Calculated properties

Formula	Symmetry	Functional	Electronic DOS in a window of about ±0.4 eV centered on the Fermi energy [states/eV per atom]
intermetallic Ba2LaPt3Sn3	No. 155	WC	0.720